DFT results

[r2SCAN] Ni2LaSrSb2 (P-3m1): cell volume per atom = 24.6 A^3/atom
[HSE06] zinc metagermanate (Amm2): lowest zone-centre optic mode frequency (negative when imaginary) = 66.29 cm-1
[PBEsol] Pt5Mn (Cmmm), +1% biaxial strain in the (010) plane: cell volume per atom = 14.8 A^3/atom
[r2SCAN] Sc2SbSe (R3m): calculated Eg = 0.00 eV
[PBEsol] Ba3Ca3Bi2SbH3 (R32), at 8 GPa (remark: without LO-TO splitting): highest optical phonon frequency at Γ = 1219 cm-1
[PBEsol] IrTiGeSi (P4mm): formation energy per atom = -0.46 eV per atom
[r2SCAN] In3NAs2 (P3m1): N(E) within ~0.2 eV of EF = 0.107 states/eV per atom
[PBEsol] AlGa4P2Sb3 (Cm): effective mass of electrons = 0.20 mₑ